Computed values

According to phonons alone in r2SCAN, at 300 K, Ca2CuH6Ni (Fm-3m, #225) (spin-orbit: if heavy) has a phonon contribution to the electrical resistivity at 300 K of 6.42 μΩ cm and an electronic mean free path ℓ at T = 300 K from r²SCAN, with any spin–orbit coupling correction included of 31.1 nm.

According to phonons alone in r2SCAN, at 300 K, MgCu2-type BaPd2 (spin-orbit: if heavy) has a phonon contribution to the electrical resistivity at 300 K of 37.28 μΩ cm and an electronic mean free path ℓ at T = 300 K from r²SCAN, with any spin–orbit coupling correction included of 22.8 nm.

At the phonons alone in PBEsol, with the spins held in order, at 300 K level, Co8Hf (I4/mmm, #139) shows a phonon contribution to the electrical resistivity at 300 K of 10.59 μΩ cm and a phonon-limited electron MFP at 300 K of 21.8 nm.

According to phonons alone in r2SCAN, at 300 K, Ti4AlC3 (P63/mmc) (spin-orbit: if heavy) has a phonon contribution to the electrical resistivity at 300 K of 16.70 μΩ cm and an electronic mean free path ℓ at T = 300 K from r²SCAN, with any spin–orbit coupling correction included of 14.9 nm.

At the phonons alone in r2SCAN, at 300 K level, Mo3Nb5 (Im-3m, #229) (spin-orbit: if heavy) shows a phonon contribution to the electrical resistivity at 300 K of 8.04 μΩ cm and an electronic mean free path ℓ at T = 300 K from r²SCAN, with any spin–orbit coupling correction included of 8.2 nm.

At the phonons alone in PBEsol, with the spins held in order, at 300 K level, Mn2FeAg3 (P4/nmm) (remark: relaxed again to a c axis 8% shorter than its try's) shows a phonon contribution to the electrical resistivity at 300 K of 51.72 μΩ cm and a phonon-limited electron MFP at 300 K of 6.2 nm.

According to phonons alone in r2SCAN, at 300 K, BaAg4Zn (P-6m2) (spin-orbit: if heavy) has a phonon contribution to the electrical resistivity at 300 K of 14.83 μΩ cm and an electronic mean free path ℓ at T = 300 K from r²SCAN, with any spin–orbit coupling correction included of 10.2 nm.

At the phonons alone in PBEsol, with the spins held in order, at 300 K level, FeNi3 (P63/mmc) shows a phonon contribution to the electrical resistivity at 300 K of 2.61 μΩ cm and a phonon-limited electron MFP at 300 K of 57.7 nm.

At the phonons alone in r2SCAN, at 300 K level, CdPd4Si3 (Pmn21, #31) (spin-orbit: if heavy) shows a phonon contribution to the electrical resistivity at 300 K of 37.13 μΩ cm and an electron mean free path at 300 K of 5.9 nm.

According to phonons alone in r2SCAN, at 300 K, Ti2CH2 (P-3m1) (spin-orbit: if heavy) has a phonon contribution to the electrical resistivity at 300 K of 8.02 μΩ cm and an electronic mean free path ℓ at T = 300 K from r²SCAN, with any spin–orbit coupling correction included of 24.9 nm.

According to phonons alone in r2SCAN, at 300 K, AlPd2Zn (Fm-3m, #225) (spin-orbit: if heavy) has a phonon contribution to the electrical resistivity at 300 K of 7.20 μΩ cm and an electronic mean free path ℓ at T = 300 K from r²SCAN, with any spin–orbit coupling correction included of 13.4 nm.

According to phonons alone in r2SCAN, at 300 K, NaSc2B2O2 (R-3m) (spin-orbit: if heavy) has a phonon contribution to the electrical resistivity at 300 K of 109.90 μΩ cm and an electronic mean free path ℓ at T = 300 K from r²SCAN, with any spin–orbit coupling correction included of 3.5 nm.

According to the Boltzmann equation for a metal (on r2SCAN's electron-phonon coupling, with PBEsol's spin-orbit correction), B2BiHf3SSc (P3m1, #156) (spin-orbit: if heavy) has a phonon contribution to the electrical resistivity at 300 K of 39.11 μΩ cm, a phonon-limited resistivity at 300 K along the most conductive direction (r2SCAN, with any spin-orbit correction) of 26.85 μΩ cm, a ratio of worst-direction to best-direction resistivity in r2SCAN, after any SOC correction of 16.85, an electronic mean free path ℓ at T = 300 K from r²SCAN, with any spin–orbit coupling correction included of 7.3 nm, a r2SCAN Drude scattering time τ of electrons at 300 K, including any SOC correction of 13.6 fs and an electrical resistivity of a square nanowire 8 nm wide at 300 K (r2SCAN, with any SOC correction) of 42.3 μΩ cm.

At the the Boltzmann equation for a metal (on r2SCAN's electron-phonon coupling, with PBEsol's spin-orbit correction) level, C4Mo3Re2 (R3m, #160) (spin-orbit: if heavy) shows a phonon contribution to the electrical resistivity at 300 K of 26.75 μΩ cm, a phonon-limited resistivity at 300 K along the most conductive direction (r2SCAN, with any spin-orbit correction) of 25.60 μΩ cm, a ratio of worst-direction to best-direction resistivity in r2SCAN, after any SOC correction of 1.15, an electronic mean free path ℓ at T = 300 K from r²SCAN, with any spin–orbit coupling correction included of 5.9 nm, a r2SCAN Drude scattering time τ of electrons at 300 K, including any SOC correction of 10.4 fs and an electrical resistivity of a square nanowire 8 nm wide at 300 K (r2SCAN, with any SOC correction) of 37.4 μΩ cm.

According to phonons alone in r2SCAN, at 300 K, Ca4H12LiNi3 (Im-3m, #229) (spin-orbit: if heavy) has a phonon contribution to the electrical resistivity at 300 K of 9.44 μΩ cm and an electronic mean free path ℓ at T = 300 K from r²SCAN, with any spin–orbit coupling correction included of 20.3 nm.

According to phonons alone in r2SCAN, at 300 K, BBe16C7 (Fm-3m, #225) (spin-orbit: if heavy) has a phonon contribution to the electrical resistivity at 300 K of 13.41 μΩ cm and an electronic mean free path ℓ at T = 300 K from r²SCAN, with any spin–orbit coupling correction included of 20.5 nm.

At the phonons alone in r2SCAN, at 300 K level, GeNi2Si (P21/m, #11) (spin-orbit: if heavy) shows a phonon contribution to the electrical resistivity at 300 K of 10.31 μΩ cm and an electronic mean free path ℓ at T = 300 K from r²SCAN, with any spin–orbit coupling correction included of 13.2 nm.

According to phonons alone in r2SCAN, at 300 K, Be2CuNi (Fm-3m, #225) (spin-orbit: if heavy) has a phonon contribution to the electrical resistivity at 300 K of 5.33 μΩ cm and an electronic mean free path ℓ at T = 300 K from r²SCAN, with any spin–orbit coupling correction included of 11.9 nm.

At the the Boltzmann equation for a metal (on r2SCAN's electron-phonon coupling, with PBEsol's spin-orbit correction) level, BC2Ta3 (P-3m1, #164) (spin-orbit: if heavy) shows a phonon contribution to the electrical resistivity at 300 K of 21.63 μΩ cm, a phonon-limited resistivity at 300 K along the most conductive direction (r2SCAN, with any spin-orbit correction) of 21.07 μΩ cm, a ratio of worst-direction to best-direction resistivity in r2SCAN, after any SOC correction of 1.04, an electronic mean free path ℓ at T = 300 K from r²SCAN, with any spin–orbit coupling correction included of 4.4 nm, a r2SCAN Drude scattering time τ of electrons at 300 K, including any SOC correction of 5.3 fs and an electrical resistivity of a square nanowire 8 nm wide at 300 K (r2SCAN, with any SOC correction) of 33.6 μΩ cm.

According to phonons alone in PBEsol, with the spins held in order, at 300 K, Co2FeNi3 (Cmmm, #65) has a phonon contribution to the electrical resistivity at 300 K of 2.15 μΩ cm and a phonon-limited electron MFP at 300 K of 67.2 nm.

According to phonons alone in r2SCAN, at 300 K, rock-salt NZr (Fm-3m, #225) (spin-orbit: if heavy) has a phonon contribution to the electrical resistivity at 300 K of 14.45 μΩ cm and an electronic mean free path ℓ at T = 300 K from r²SCAN, with any spin–orbit coupling correction included of 4.8 nm. When it is measured, the resistivity is 21 μΩ cm (fcc).

According to phonons alone in PBEsol, with the spins held in order, at 300 K, Co8Mn3ScSi4 (Pm-3m, #221) has a phonon contribution to the electrical resistivity at 300 K of 23.16 μΩ cm and a phonon-limited electron MFP at 300 K of 8.9 nm.

At the phonons alone in r2SCAN, at 300 K level, AlScSi (Cmcm, #63) (spin-orbit: if heavy) shows a phonon contribution to the electrical resistivity at 300 K of 16.47 μΩ cm and an electronic mean free path ℓ at T = 300 K from r²SCAN, with any spin–orbit coupling correction included of 12.7 nm.

According to the Boltzmann equation for a metal (on r2SCAN's electron-phonon coupling, with PBEsol's spin-orbit correction), B8Hf3Sc (P6/mmm, #191) (spin-orbit: if heavy) has a phonon contribution to the electrical resistivity at 300 K of 6.71 μΩ cm, a phonon-limited resistivity at 300 K along the most conductive direction (r2SCAN, with any spin-orbit correction) of 6.65 μΩ cm, a ratio of worst-direction to best-direction resistivity in r2SCAN, after any SOC correction of 1.03, an electronic mean free path ℓ at T = 300 K from r²SCAN, with any spin–orbit coupling correction included of 28.2 nm, a r2SCAN Drude scattering time τ of electrons at 300 K, including any SOC correction of 32.4 fs and an electrical resistivity of a square nanowire 8 nm wide at 300 K (r2SCAN, with any SOC correction) of 24.4 μΩ cm.

At the the Boltzmann equation for a metal (on r2SCAN's electron-phonon coupling, with PBEsol's spin-orbit correction) level, OSc5Sn3 (P63/mcm, #193) (spin-orbit: if heavy) shows a phonon contribution to the electrical resistivity at 300 K of 95.39 μΩ cm, a phonon-limited resistivity at 300 K along the most conductive direction (r2SCAN, with any spin-orbit correction) of 74.46 μΩ cm, a ratio of worst-direction to best-direction resistivity in r2SCAN, after any SOC correction of 1.49, an electron mean free path at 300 K of 5.0 nm, a r2SCAN Drude scattering time τ of electrons at 300 K, including any SOC correction of 19.2 fs and an electrical resistivity of a square nanowire 8 nm wide at 300 K (r2SCAN, with any SOC correction) of 99.2 μΩ cm.

According to phonons alone in PBEsol, with the spins held in order, at 300 K, Fe2Co3Al (P-3m1) has a phonon contribution to the electrical resistivity at 300 K of 5.06 μΩ cm and a phonon-limited electron MFP at 300 K of 27.8 nm.

According to the Boltzmann equation for a metal (on r2SCAN's electron-phonon coupling, with PBEsol's spin-orbit correction), BRe2 (P63/mmc, #194) (spin-orbit: if heavy) has a phonon contribution to the electrical resistivity at 300 K of 19.50 μΩ cm, a phonon-limited resistivity at 300 K along the most conductive direction (r2SCAN, with any spin-orbit correction) of 15.40 μΩ cm, a ratio of worst-direction to best-direction resistivity in r2SCAN, after any SOC correction of 1.46, an electronic mean free path ℓ at T = 300 K from r²SCAN, with any spin–orbit coupling correction included of 4.7 nm, a r2SCAN Drude scattering time τ of electrons at 300 K, including any SOC correction of 7.4 fs and an electrical resistivity of a square nanowire 8 nm wide at 300 K (r2SCAN, with any SOC correction) of 20.7 μΩ cm.

At the phonons alone in PBEsol, with the spins held in order, at 300 K level, AlCo2Fe3 (P-3m1, #164) shows a phonon contribution to the electrical resistivity at 300 K of 12.76 μΩ cm and a phonon-limited electron MFP at 300 K of 17.4 nm.

At the the Boltzmann equation for a metal (on r2SCAN's electron-phonon coupling, with PBEsol's spin-orbit correction) level, BiIn2Te (P4/mmm, #123) (spin-orbit: if heavy) shows a phonon contribution to the electrical resistivity at 300 K of 33.28 μΩ cm, a phonon-limited resistivity at 300 K along the most conductive direction (r2SCAN, with any spin-orbit correction) of 32.68 μΩ cm, a ratio of worst-direction to best-direction resistivity in r2SCAN, after any SOC correction of 1.03, an electronic mean free path ℓ at T = 300 K from r²SCAN, with any spin–orbit coupling correction included of 5.6 nm, a r2SCAN Drude scattering time τ of electrons at 300 K, including any SOC correction of 4.7 fs and an electrical resistivity of a square nanowire 8 nm wide at 300 K (r2SCAN, with any SOC correction) of 40.9 μΩ cm.

At the the Boltzmann equation for a metal (on r2SCAN's electron-phonon coupling, with PBEsol's spin-orbit correction) level, Mo3Ta (Fm-3m, #225) (spin-orbit: if heavy) shows a phonon contribution to the electrical resistivity at 300 K of 6.33 μΩ cm, a phonon-limited resistivity at 300 K along the most conductive direction (r2SCAN, with any spin-orbit correction) of 6.33 μΩ cm, a ratio of worst-direction to best-direction resistivity in r2SCAN, after any SOC correction of 1.00, an electronic mean free path ℓ at T = 300 K from r²SCAN, with any spin–orbit coupling correction included of 14.4 nm, a r2SCAN Drude scattering time τ of electrons at 300 K, including any SOC correction of 15.3 fs and an electrical resistivity of a square nanowire 8 nm wide at 300 K (r2SCAN, with any SOC correction) of 17.4 μΩ cm.

According to phonons alone in r2SCAN, at 300 K, SiYZn (P-6m2, #187) (spin-orbit: if heavy) has a phonon contribution to the electrical resistivity at 300 K of 23.21 μΩ cm and an electronic mean free path ℓ at T = 300 K from r²SCAN, with any spin–orbit coupling correction included of 7.1 nm.

At the the Boltzmann equation for a metal (on r2SCAN's electron-phonon coupling, with PBEsol's spin-orbit correction) level, CrB-type AlHf (spin-orbit: if heavy) shows a phonon contribution to the electrical resistivity at 300 K of 25.26 μΩ cm, a phonon-limited resistivity at 300 K along the most conductive direction (r2SCAN, with any spin-orbit correction) of 14.78 μΩ cm, a ratio of worst-direction to best-direction resistivity in r2SCAN, after any SOC correction of 2.85, an electronic mean free path ℓ at T = 300 K from r²SCAN, with any spin–orbit coupling correction included of 5.6 nm, a r2SCAN Drude scattering time τ of electrons at 300 K, including any SOC correction of 8.6 fs and an electrical resistivity of a square nanowire 8 nm wide at 300 K (r2SCAN, with any SOC correction) of 19.6 μΩ cm.